Computed values

r2SCAN+rVV10 gives the (001) surface of silver mercury gallium sulfide AgHg$_2$GaS$_4$ (#121) an ionization potential of 5.7 eV. r2SCAN gives a (001)-oriented As$_4$K$_2$SiZn$_3$ surface (#72) an ionization potential of 2.0 eV. r2SCAN+rVV10 gives the (11-1) surface of Cs2SiSe4 (C2/m) an ionization potential of 4.5 eV. r2SCAN+rVV10 gives the (001) surface of silver mercury aluminum telluride AgHg$_2$AlTe$_4$ (#121) an ionization potential of 5.3 eV. r2SCAN gives the (001) surface of Ba3Mo2O7 (I4/mmm) an ionization potential of 1.0 eV. r2SCAN gives the (100) surface of cesium hafnium telluride Cs$_2$HfTe$_3$ (#15) an ionization potential of 3.8 eV. r2SCAN+rVV10 predicts that a (100)-oriented Br$_2$O$_5$Sb$_4$ surface (#14) has an ionization potential of 6.8 eV. r2SCAN+rVV10 gives a (0001)-oriented magnesium thioaluminate surface (#166) an ionization potential of 5.6 eV. r2SCAN predicts that a (013)-oriented AsCdGeP surface (#24) has an ionization potential of 5.0 eV. r2SCAN+rVV10 gives a (100)-oriented o-trizirconium tetranitride surface an ionization potential of 5.7 eV. r2SCAN predicts that the (100) surface of strontium gallium oxide Sr$_3$Ga$_2$O$_6$ (#36) has an ionization potential of 5.1 eV. r2SCAN+rVV10 predicts that a (0001)-oriented ilmenite-type lithium metaarsenate surface has an ionization potential of 6.7 eV. r2SCAN gives the (11-2) surface of Gd2ZrO5 (C2/c) an ionization potential of 6.2 eV. r2SCAN+rVV10 gives a (001)-oriented ordered SnSe$_{0.5}$S$_{0.5}$ surface (#11) an ionization potential of 4.5 eV. r2SCAN predicts that the (10$\bar{1}$2) surface of barium silver arsenide BaAgAs (#194) has an ionization potential of 3.2 eV. r2SCAN predicts that a (001)-oriented CuNiS$_3$Sb surface (#19) (no spin) has an ionization potential of 5.2 eV. r2SCAN gives the (001) surface of Cu2HgSiS4 (I-42m) an ionization potential of 5.1 eV. r2SCAN gives the (100) surface of GaMo4Te4Se4 (F-43m) an ionization potential of 5.1 eV. r2SCAN+U predicts that a (100)-oriented KNiO$_4$Sb surface (#5) has an ionization potential of 2.6 eV. r2SCAN+rVV10 predicts that the (010) surface of NaAuP (Cmce) has an ionization potential of 3.7 eV. r2SCAN predicts that a (20$\bar{1}$)-oriented calcium metavanadate surface (#12) has an ionization potential of 8.6 eV. r2SCAN+rVV10 predicts that the (001) surface of bismuth indium selenide BiInSe (#62) has an ionization potential of 5.3 eV. r2SCAN predicts that the (001) surface of Ag2MgGeTe4 (I-42m) has an ionization potential of 5.1 eV. r2SCAN+rVV10 predicts that the (11-20) surface of Zn5Te4S (P3m1) has an ionization potential of 5.5 eV. r2SCAN gives a (110)-oriented Ca$_2$Ge$_2$O$_{10}$TiZr surface (#2) an ionization potential of 6.8 eV. r2SCAN+rVV10 predicts that a (010)-oriented BrI$_2$La surface (#36) has an ionization potential of 6.5 eV. r2SCAN gives the (010) surface of lutetium tungsten oxide Lu$_2$WO$_6$ (#19) an ionization potential of 7.2 eV. r2SCAN predicts that the (201) surface of calcium yttrium telluride CaY$_2$Te$_4$ (#12) has an ionization potential of 5.6 eV. r2SCAN predicts that a (100)-oriented perovskite lanthanum lutetium oxide surface has an ionization potential of 5.5 eV. r2SCAN+rVV10 predicts that a (10$\bar{1}$0)-oriented rubidium tetrafluoroaluminate surface (#189) has an ionization potential of 7.7 eV. r2SCAN predicts that the (100) surface of Sc3NSe3 (Pnma) has an ionization potential of 5.5 eV. r2SCAN predicts that the (010) surface of lithium molybdenum oxide Li$_5$MoO$_5$ (#12) has an ionization potential of 3.0 eV.